Mo4SeS2Te5 (Cm) was studied in LDA (remark: doubtful: it includes the strain energy of another functional's geometry), where its energy of mixing from Mo4S3Te5 and Mo4Se3Te5 in the Cm structure equals -4.036 meV/atom.